DFT results

DFT-r2SCAN gives La2Ni3AlSn4 (P-4m2) a σ_abs/V for a small spherical nanoparticle in water at λ = 400–700 nm of 15 μm²/μm³ and a σ_abs/V for a small spherical nanoparticle in water at λ = 700–1350 nm of 6.8 μm²/μm³. DFT-r2SCAN gives ThRh2B2C (I4/mmm) a σ_abs/V for a small spherical nanoparticle in water at λ = 400–700 nm of 13 μm²/μm³ and a σ_abs/V for a small spherical nanoparticle in water at λ = 700–1350 nm of 4.5 μm²/μm³. DFT-r2SCAN gives Ca2Au7Sn (P-4m2) a σ_abs/V for a small spherical nanoparticle in water at λ = 400–700 nm of 28 μm²/μm³ and a σ_abs/V for a small spherical nanoparticle in water at λ = 700–1350 nm of 4.3 μm²/μm³. DFT-r2SCAN predicts that Pd4InSe8 (F-43m) has a σ_abs/V for a small spherical nanoparticle in water at λ = 400–700 nm of 17 μm²/μm³ and a σ_abs/V for a small spherical nanoparticle in water at λ = 700–1350 nm of 8.8 μm²/μm³. DFT-r2SCAN gives SrAuZn11 (C2/m) a σ_abs/V for a small spherical nanoparticle in water at λ = 400–700 nm of 10 μm²/μm³ and a σ_abs/V for a small spherical nanoparticle in water at λ = 700–1350 nm of 2.7 μm²/μm³. DFT-r2SCAN gives LaPt2Al5 (Immm) a σ_abs/V for a small spherical nanoparticle in water at λ = 400–700 nm of 14 μm²/μm³ and a σ_abs/V for a small spherical nanoparticle in water at λ = 700–1350 nm of 5.7 μm²/μm³. DFT-r2SCAN gives Sc6PdCu5 (Cmmm) a σ_abs/V for a small spherical nanoparticle in water at λ = 400–700 nm of 28 μm²/μm³ and a σ_abs/V for a small spherical nanoparticle in water at λ = 700–1350 nm of 8.1 μm²/μm³. DFT-r2SCAN predicts that NiPd2Sb6 (P-31m) has a σ_abs/V for a small spherical nanoparticle in water at λ = 400–700 nm of 12 μm²/μm³ and a σ_abs/V for a small spherical nanoparticle in water at λ = 700–1350 nm of 3.4 μm²/μm³. DFT-r2SCAN predicts that MgAgAu2 (I-4m2) has a σ_abs/V for a small spherical nanoparticle in water at λ = 400–700 nm of 31 μm²/μm³ and a σ_abs/V for a small spherical nanoparticle in water at λ = 700–1350 nm of 2.0 μm²/μm³. DFT-r2SCAN predicts that AgSe2 (Pa-3) has a σ_abs/V for a small spherical nanoparticle in water at λ = 400–700 nm of 14 μm²/μm³ and a σ_abs/V for a small spherical nanoparticle in water at λ = 700–1350 nm of 24 μm²/μm³. DFT-r2SCAN predicts that HoRu2P2 (I4/mmm) has a σ_abs/V for a small spherical nanoparticle in water at λ = 400–700 nm of 16 μm²/μm³ and a σ_abs/V for a small spherical nanoparticle in water at λ = 700–1350 nm of 5.8 μm²/μm³. DFT-r2SCAN predicts that TiRh2Ir (P4/mmm) has a σ_abs/V for a small spherical nanoparticle in water at λ = 400–700 nm of 6.0 μm²/μm³ and a σ_abs/V for a small spherical nanoparticle in water at λ = 700–1350 nm of 3.3 μm²/μm³.